First-principles data

MoRh2O6 (P42/mnm, No. 136), (001) surface, 9.0 Å thick by HISS (remark: doubtful: it includes the strain energy of another functional's geometry) → surface energy 1.73 J/m2
GaPd4Y5 (P4/mmm, No. 123), (110) surface, 7.4 Å thick by DFT-r2SCAN → surface energy 1.15 J/m2